Relaxed structures from a DFT study of one H2 molecule on free-standing monolayer 1H-WS2 with a vacancy of one W and three of its S neighbours (cut from the upper face)

They can include metastable forms, forms that only their symmetry keeps from distorting, and reference structures, such as a clean host or a free molecule. Many lattices were held, and may come from another functional. Learned potentials proposed many of the starting structures, and made any amorphous part.

A sheet (2 H, 51 S and 26 W atoms), relaxed in r2SCAN+rVV10:
79
Lattice="14.2861 8.2481 0 -14.2861 8.2481 0 0 0 17" pbc="T T F"
S -3.177 1.834 4.409
S -1.608 4.615 4.428
S 9.485 7.333 4.428
S -7.957 4.594 4.547
S -4.779 4.573 4.519
S 1.633 4.591 4.462
S 4.768 4.58 4.51
S -9.555 7.324 4.521
S -6.357 7.319 4.525
S -3.186 7.336 4.506
S 0.006 7.34 4.497
S 3.186 7.345 4.511
S 6.34 7.34 4.506
S -11.107 10.032 4.482
S -7.938 10.076 4.513
S -4.768 10.065 4.511
S -1.582 10.077 4.511
S 1.592 10.085 4.513
S 4.769 10.094 4.524
S 7.937 10.1 4.519
S -6.354 12.821 4.497
S -3.16 12.787 4.462
S 0.044 12.851 4.482
S 3.166 12.862 4.521
S 0.063 1.609 4.863
S -1.362 15.637 4.864
W -1.574 2.788 5.906
W 11.085 8.218 5.906
W 1.626 2.806 5.999
W 0.006 5.478 6.028
W -1.616 13.685 5.999
W -4.741 13.752 6.028
W -4.721 2.726 6.054
W 4.755 2.746 6.066
W -9.561 5.52 6.095
W -6.351 5.494 6.092
W -3.171 5.496 6.058
W 3.181 5.512 6.07
W 6.354 5.504 6.061
W -7.942 8.245 6.075
W -4.766 8.24 6.08
W -1.589 8.242 6.061
W 1.592 8.249 6.068
W 7.941 8.247 6.058
W -11.109 8.268 6.084
W 4.767 8.256 6.079
W -6.347 10.994 6.068
W -3.182 10.986 6.071
W 0 11.006 6.066
W 3.174 11.004 6.075
W 6.353 11.001 6.092
W 1.571 13.735 6.084
S -13.113 7.571 6.936
S -2.98 1.721 7.538
S 3.099 1.85 7.625
S -1.558 4.518 7.567
S -4.734 4.552 7.626
S 1.564 4.574 7.608
S 4.77 4.582 7.625
S 7.961 4.598 7.605
S -6.355 7.33 7.646
S -3.167 7.317 7.63
S -0.002 7.303 7.605
S 3.175 7.336 7.636
S 6.366 7.333 7.629
S 9.595 7.339 7.567
S -9.571 7.38 7.648
S -7.942 10.089 7.627
S -4.765 10.079 7.636
S -1.583 10.075 7.625
S 1.578 10.082 7.627
S 4.761 10.087 7.646
S 7.977 10.072 7.626
S 3.11 12.847 7.648
S -3.179 12.855 7.608
S -0.053 12.887 7.625
S -7.952 4.591 7.65
H 13.792 8.106 12.351
H 13.302 8.609 12.591

A sheet (2 H, 51 S and 26 W atoms), relaxed in r2SCAN+rVV10:
79
Lattice="14.2861 8.2481 0 -14.2861 8.2481 0 0 0 17" pbc="T T F"
S -1.595 4.526 6.924
S 1.623 4.592 6.9
S -9.544 7.298 6.94
S 0.004 7.332 6.947
S 9.551 7.354 6.942
S -11.119 9.991 6.927
S -7.939 10.077 6.949
S 11.106 10.081 6.939
S -6.35 12.825 6.945
S -3.161 12.81 6.925
S 0.063 12.915 6.943
S -1.514 15.569 6.935
S -4.764 4.573 6.979
S 4.765 4.573 6.951
S -6.344 7.319 6.963
S -3.167 7.315 6.963
S 3.186 7.342 6.958
S 6.364 7.34 6.966
S -4.754 10.069 6.958
S -1.571 10.097 6.957
S 1.585 10.098 6.96
S 4.771 10.088 6.971
S 7.941 10.086 6.979
S 6.343 12.832 6.989
S 3.18 12.864 6.952
S 0.079 1.666 7.087
W 1.555 2.784 8.396
W -1.628 13.798 8.425
W -1.548 2.698 8.47
W -9.548 5.511 8.534
W -6.346 5.498 8.537
W -3.156 5.471 8.522
W 0.002 5.463 8.479
W 3.177 5.497 8.51
W 6.353 5.494 8.51
W 9.539 5.51 8.485
W -11.103 8.205 8.516
W -7.942 8.243 8.505
W -4.755 8.238 8.522
W -1.579 8.25 8.51
W 7.961 8.249 8.53
W 11.173 8.225 8.482
W 1.59 8.252 8.512
W 4.769 8.251 8.526
W -9.543 10.984 8.498
W -6.346 10.992 8.511
W -3.167 11 8.516
W 0.002 11.042 8.511
W 3.175 11.008 8.517
W 6.352 10.995 8.543
W 9.529 10.993 8.539
W 1.645 13.782 8.543
H -1.449 0.842 8.697
H 12.241 7.074 9.516
S -13.1 7.574 9.462
S 3.053 1.826 10.027
S 1.554 4.54 10.036
S -3.164 12.869 10.043
S -0.051 12.953 10.034
S -3.129 1.808 10.09
S -1.531 4.499 10.052
S -7.945 4.59 10.096
S -4.747 4.581 10.094
S 4.758 4.564 10.066
S -6.353 7.34 10.083
S -3.154 7.317 10.075
S 0.002 7.302 10.052
S 3.171 7.327 10.076
S 6.363 7.322 10.08
S 9.59 7.325 10.063
S -9.558 7.372 10.082
S -7.954 10.084 10.059
S -4.757 10.081 10.075
S -1.57 10.095 10.07
S 1.572 10.097 10.067
S 4.754 10.08 10.09
S 7.947 10.073 10.1
S -6.331 12.835 10.058
S 3.135 12.841 10.099

A sheet (2 H, 51 S and 26 W atoms), relaxed in r2SCAN+rVV10:
79
Lattice="14.2861 8.2481 0 -14.2861 8.2481 0 0 0 17" pbc="T T F"
S -1.596 4.603 5.639
S 9.497 7.32 5.639
S 11.121 10.069 5.621
S -4.766 4.559 5.732
S 1.645 4.58 5.671
S 4.781 4.567 5.72
S -9.54 7.31 5.729
S -6.344 7.305 5.736
S -3.174 7.322 5.718
S 0.018 7.328 5.708
S 3.199 7.333 5.722
S 6.353 7.327 5.718
S -11.094 10.02 5.689
S -7.924 10.062 5.722
S -4.756 10.051 5.722
S -1.57 10.064 5.721
S 1.605 10.071 5.723
S 4.784 10.081 5.736
S 7.95 10.087 5.732
S -6.341 12.808 5.707
S -3.148 12.773 5.672
S 0.056 12.836 5.69
S 3.181 12.846 5.729
S 6.343 12.828 5.758
S 0.075 1.599 6.067
S -1.352 15.623 6.069
W -1.56 2.775 7.116
W 11.097 8.204 7.116
W 1.637 2.793 7.206
W 0.018 5.465 7.238
W -4.729 13.739 7.238
W -1.605 13.672 7.207
W -6.338 5.481 7.305
W -3.159 5.482 7.27
W 3.194 5.498 7.28
W 6.367 5.49 7.271
W -7.929 8.232 7.285
W -4.754 8.227 7.291
W -1.576 8.229 7.272
W 1.604 8.235 7.278
W 4.779 8.242 7.291
W 7.954 8.233 7.27
W -11.095 8.255 7.29
W -9.519 10.98 7.274
W -6.335 10.98 7.278
W -3.17 10.972 7.281
W 0.012 10.992 7.275
W 3.188 10.99 7.285
W 6.366 10.988 7.305
W 9.579 10.96 7.266
W 1.584 13.719 7.29
W 4.738 13.755 7.305
S 1.183 15.807 8.129
S 11.321 9.954 8.749
S 3.11 1.836 8.832
S -4.722 4.539 8.839
S -1.545 4.505 8.778
S 1.576 4.56 8.817
S 4.781 4.568 8.834
S -3.154 7.304 8.84
S 0.011 7.29 8.816
S 3.188 7.322 8.847
S 6.379 7.318 8.84
S 9.608 7.325 8.777
S -7.931 10.075 8.837
S -4.753 10.066 8.847
S -1.57 10.062 8.835
S 1.591 10.069 8.837
S 7.99 10.059 8.839
S -6.313 12.832 8.816
S -3.166 12.842 8.817
S -0.04 12.875 8.833
S -6.342 7.318 8.858
S -9.56 7.367 8.856
S 4.773 10.073 8.858
S 3.122 12.835 8.856
S 6.346 12.827 8.861
H -0.387 0.746 10.739
H -0.367 0.366 11.379

A sheet (2 H, 51 S and 26 W atoms), relaxed in r2SCAN+rVV10:
79
Lattice="14.2861 8.2481 0 -14.2861 8.2481 0 0 0 17" pbc="T T F"
S -1.607 4.571 5.929
S 9.486 7.287 5.93
S 11.109 10.037 5.91
S -4.778 4.527 6.022
S 1.634 4.546 5.962
S 4.77 4.535 6.011
S -9.553 7.277 6.023
S -6.355 7.273 6.028
S -3.185 7.29 6.01
S 0.007 7.295 6
S 3.187 7.3 6.014
S 6.341 7.294 6.009
S -11.103 9.987 5.982
S -7.935 10.029 6.015
S -4.766 10.019 6.015
S -1.58 10.032 6.014
S 1.594 10.04 6.016
S 4.771 10.049 6.028
S 7.937 10.054 6.022
S -3.158 12.74 5.964
S -6.352 12.775 5.999
S 0.046 12.804 5.984
S 3.168 12.815 6.024
S 6.331 12.796 6.05
S 0.065 1.563 6.365
S -1.362 15.59 6.363
W -1.573 2.743 7.405
W 11.086 8.171 7.406
W 1.63 2.761 7.498
W 0.008 5.431 7.53
W -1.615 13.64 7.5
W -4.74 13.707 7.529
W -6.349 5.448 7.596
W -3.17 5.45 7.561
W 3.182 5.465 7.572
W 6.355 5.458 7.563
W -11.107 8.223 7.585
W -7.941 8.2 7.578
W -4.765 8.195 7.584
W -1.588 8.196 7.565
W 1.593 8.203 7.571
W 4.768 8.21 7.583
W 7.942 8.201 7.56
W -9.528 10.949 7.567
W -6.346 10.948 7.57
W -3.181 10.94 7.573
W 9.567 10.927 7.556
W 0.001 10.96 7.569
W 3.176 10.958 7.579
W 6.354 10.955 7.596
W 1.573 13.689 7.586
W 4.727 13.722 7.598
S 1.173 15.774 8.434
S 11.309 9.922 9.038
S 3.102 1.806 9.124
S -4.733 4.505 9.129
S -1.556 4.47 9.067
S 1.565 4.526 9.109
S 4.771 4.536 9.126
S -6.354 7.284 9.15
S -3.165 7.27 9.132
S 0 7.256 9.109
S 3.176 7.289 9.138
S 6.368 7.287 9.131
S 9.597 7.293 9.067
S -7.941 10.043 9.129
S -4.764 10.034 9.139
S -1.582 10.029 9.128
S 1.579 10.037 9.13
S 4.762 10.041 9.15
S 7.979 10.026 9.129
S -6.324 12.801 9.107
S -3.178 12.81 9.11
S -0.051 12.842 9.126
S -9.57 7.335 9.15
S 3.111 12.802 9.15
S 6.336 12.794 9.153
H 0.408 1.752 10.925
H -0.309 1.862 11.09
